Simulation summary

crystal & space group & case & theory & remark & volume [A^3/atom] \\
\hline
ScZn$_2$SbO$_6$ & R3 & - & PBEsol & - & 11.1 \\
LaPdZnGe$_2$ & I$\bar{4}$m2 & -2% biaxial strain in the (110) plane & r2SCAN & - & 19.0 \\
PtLiAgSb & F$\bar{4}$3m & - & HSE06 & - & 17.0 \\
V$_2$AlC (vanadium aluminium carbide) & R3m & - & PBEsol & - & 11.7 \\
Cu$_2$RhAl$_3$ & Cmmm & - & r2SCAN+rVV10 & - & 12.9 \\
CaSe$_3$ & Pc & - & PBEsol & - & 24.8 \\
Hf$_3$VN$_4$ & Pmmm & - & BLYP & doubtful & 11.5 \\
Li$_5$NCl$_2$ & R$\bar{3}$m & - & PBEsol & - & 13.3 \\
SrBi2ZrO6 & R3 & at 8 GPa & r2SCAN+D3(BJ)-ATM & - & 14.3 \\
La$_2$AuNi$_2$ & Immm & - & r2SCAN+rVV10 & - & 20.4 \\
MgPb$_2$S$_2$Se & I4/mmm & at 2 GPa & PBEsol & - & 23.3 \\
Hf$_3$Zr$_2$S$_6$Se$_4$ & P3m1 & at 0.5 GPa & r2SCAN+D3(BJ) & - & 23.3 \\